| Compound | System | Functional | Remark | Result |
|---|---|---|---|---|
| Al(CH3)2 adsorbed on Al/Sc-terminated Al3Sc(111) precovered with 2.5 (MeCp) per nm² | 2.03 nm² cell | rev-vdW-DF2 | the surface itself rearranges; may include a further rebuilding of the surface | nearest-neighbour distance from adsorbate Al to surface Al 2.65 Å; minimum adsorbate–surface Al–Sc distance 2.82 Å; minimum adsorbate–surface C–Sc distance 2.79 Å; maximum Al-C bond length within the adsorbate 2.01 Å; maximum C-H bond length within the adsorbate 1.11 Å |
| AlCp adsorbed on Al-terminated NiAl(100) | - | rev-vdW-DF2 | an adsorbate's ring lies on the surface, and has nearly left its metal | nearest-neighbour distance from adsorbate Al to surface Al 2.58 Å; minimum adsorbate–surface C–Al distance 2.04 Å; length of the longest C-C bond within the adsorbed species 1.57 Å; Al–C bond length in the adsorbate 2.01 Å |
| Al(CH3)2Cl adsorbed on Al-terminated RuAl(100) precovered with 1.9 tmm per nm² | 1.07 nm² cell, tmm: trimethylenemethane | rev-vdW-DF2 | - | nearest-neighbour distance from adsorbate Al to surface Al 2.58 Å; minimum adsorbate–surface Al–Ru distance 2.61 Å; minimum adsorbate–surface C–Al distance 2.25 Å; minimum adsorbate–surface Cl–Al distance 2.38 Å; maximum Al-C bond length within the adsorbate 2.13 Å; Al–Cl bond length in the adsorbate 2.37 Å |
| AlF3 on Al-terminated D0₂₃-ZrAl3(110) | - | rev-vdW-DF2 | - | nearest-neighbour distance from adsorbate Al to surface Al 2.81 Å; minimum adsorbate–surface Al–Zr distance 2.88 Å; minimum adsorbate–surface F–Al distance 1.88 Å; maximum Al-F bond length within the adsorbate 1.84 Å |